Simulation summary

crystal, space group, system, functional, result
La3SnO6, "R-3, rhombohedral", -, HSE06, enthalpy of formation -3.0 eV per atom
SrGa2Te2Se2, "Cccm, orthorhombic", -, r2SCAN+rVV10, atomic volume 30 Å^3/atom
ZnAlSbTe, Pmn21, -, r2SCAN+rVV10, calculated density 4.95 g/cm3; E_compound − E_competing phases 9 meV atom⁻¹; E_coh per atom 3.06 eV per atom
V32N3, P2/m, (001) surface, r2SCAN, electron work function 4.7 eV